Simulation summary

Q: What does r²SCAN+rVV10 give for SrZrO₃ (perovskite, 8 f.u. cell, 4 Ca in place of Sr) (one special quasirandom structure, stress-free) (remark: not checked against measurements; the perovskite cell's tilts and polarity may come from its cation order)?
A: The energy measured from the phase-separated perovskites 0.5 SrZrO₃ + 0.5 CaZrO₃ is 55.7 meV per formula unit.